Computed values

otherwise clean GaAs(111)A-2×2, reaction H* → H(g) (desorption of a radical) at a surface Ga atom, a neighbouring As bears nothing, 1.66 nm² cell / r²SCAN+rVV10 (remark: not checked against measurements) / desorption energy: 1.83 eV
solid molybdenum formation via MoF6(g) + 3/2 SiH4(g) → Mo(s) + 3/2 SiF4(g) + 3 H2(g) / rev-vdW-DF2 (remark: this method missed its lab check, putting depositions too far uphill) / reaction energy from total electronic energies: -6.29 eV / reaction Gibbs energy at 200 °C with all gaseous species at partial pressures of 1 bar: -7.36 eV / reaction Gibbs energy at 300 °C with all gaseous species at partial pressures of 1 bar: -7.57 eV / reaction Gibbs energy at 400 °C with all gaseous species at partial pressures of 1 bar: -7.78 eV
MeOH adsorbed on α-cristobalite SiO2(101) with 2.4 OSiMe3 and 2.4 OH per nm², coverage 0.61 per nm², intact / r²SCAN+rVV10 (remark: not checked against measurements; one of several forms of this termination) / adsorption energy E_ads (negative = exothermic): -0.77 eV
CH2C(O)CHC(CH2)O on the (0001) surface of ruthenium precovered with 3.9 oxygen atoms per nm², 1.02 nm² cell / r²SCAN+rVV10//rev-vdW-DF2 (remark: the same calculation in rev-vdW-DF2 missed its lab check on clean surfaces) / formation energy referenced to gas-phase CH4, H2O and H2: 4.52 eV / change in adsorbate binding energy from the clean surface (positive = weakened, negative = strengthened): 0.52 eV
acetic acid adsorbed on aminated monoclinic HfO2(001), with 3.8 bridging NH2 and 3.8 bridging OH per nm², coverage 0.95 per nm², intact / r²SCAN+rVV10 (remark: not checked against measurements; the surface is metastable, as it has a lower form; at best metastable, as a reacted form is lower in r2SCAN+rVV10; a bond of the surface opens) / adsorption energy E_ads (negative = exothermic): -1.19 eV
gaseous Sr(OH), name: hydroxostrontium / ωB97M-V//ωB97X-D3(BJ) / proportion of Sr 5s character in the extra electron's orbital in the optimised anion structure: 86 % / fraction of the relaxed anion's excess-electron orbital outside the occupied free-atom shells: 13 % / RMS radius of the excess-electron orbital in the relaxed anion: 3.2 Å
GaP, Na_Ga / HSE06 / r_min(Na–P), charge state q = -2: 2.49 Å / Na off-site displacement, q = -2: 0.07 Å
scandium-doped tetragonal HfO2 (space group P42/nmc) with Sc on 6.25% of its cation sites and compensating vacancies on 1.56% of its O sites, stress-free, one quasi-random Hf30Sc2O63 cell / LDA (remark: the same calculation in r2SCAN+rVV10 missed its lab check) / relative energy (polar Pca2_1 phase = 0): 43.5 meV per formula unit
tetragonal (P42/nmc) Hf0.5Zr0.5O2 doped with 18.8 at.% Ge (cation basis), stress-free, one quasi-random Hf13Zr13Ge6O64 cell / LDA (remark: not checked against measurements; the tetragonal cell is distorted, and is tetragonal only on average) / mean electronic dielectric constant: 5.19
amorphous InGaZnO4 (a-InGaZnO4), Zn atom (neighbours O at 1.92, 1.93 and 2.02 Å; H at 1.87 Å; nearest metal Ga at 2.93 Å; 1.87 Å from the defect) at an O vacancy holding one H (charge +1; as H on metal; the missing O was bonded to 2 In and 2 Zn; nearest metals Zn at 1.9 Å, In at 2.0 Å, In at 2.4 Å, Zn at 2.5 Å and Zn at 3.8 Å) / LAK ΔSCF on r²SCAN geometries (remark: not checked against measurements; a learned potential made the glass; without the cell's charged background, about 0.2 eV higher per unit of positive charge) / Zn 2p core-level shift (CLS) from the mean Zn binding energy in the pristine film: 0.20 eV
monoclinic ZrO2, V_O, charge +1, spin 1/2, on the O site with 3 Zr at a mean 2.09 Å, about C1 symmetry, nucleus: O with 4 Zr at 2.10 to 2.28 Å, 4.98 Å from the atom with the most spin / DD-PBE0 on HSE06 geometries (remark: the sign means little, as η is near 1) / electric quadrupole interaction constant eQV_zz/h of O-17: -0.67 MHz
O vacancy near the monoclinic-HfO2(001)/amorphous-SiO2 interface, 3.4 Å into the amorphous SiO2 from interface 1, at a site bonded to 2 Si / TASK (remark: one site in one model; the same calculation in HSE06 missed its lab check) / U_eff (q = +1): -1.06 eV / U_eff (q = 0): 4.84 eV / U_eff (q = -1): -0.05 eV
reaction of adsorbed cyclo[CCHCHCHCHCH] with adsorbed O to adsorbed cyclo[CCCHCHCHCH] and OH on Ir(211) / optB88-vdW//rev-vdW-DF2 (remark: not checked against measurements) / reaction energy with each species adsorbed separately: 0.26 eV
the reaction Al(acac)I2* → Al(acac)I* + I* on Al/Rh-terminated RhAl(110), acac: acetylacetonate / harmonic transition-state theory on rev-vdW-DF2 (remark: this method missed its lab check on barriers; an adsorbate has partly split; the barrier may be too low, as DFT didn't follow the whole path) / log₁₀ of the forward rate constant kf (s⁻¹) at 200 °C: 10.9 / log₁₀ of the forward rate constant kf (s⁻¹) at 300 °C: 11.2 / log₁₀ of the forward rate constant kf (s⁻¹) at 400 °C: 11.4
a 4-atom Mo cluster on bare β-Si3N4(0001), lowest flat-lying form / r²SCAN+rVV10 (remark: the surface is metastable, as it has a lower form; the flat form isn't level) / closest Mo···Mo contact within the cluster: 2.14 Å / min. distance to a surface nitrogen atom: 2.03 Å / total Bader charge of the cluster: 3.36 e / cluster-projected net spin moment, Hirshfeld scheme: 0.3 μ_B / adhesion energy relative to the free cluster frozen in its supported geometry (positive = bound): 15.79 eV
Si(100)-(2×1) with 0.5 ML OH and 0.5 ML H (one of each on every dimer, OH all on one side of the row), band of the Si-O stretch of OH bonded to Si (one mode per cell) at the reacting site before the step O-H* + SiMe3(NMe2) → O-SiMe3* + HNMe2, 1.2 nm² cell / rev-vdW-DF2 / average bond length for the stretching mode: 1.685 Å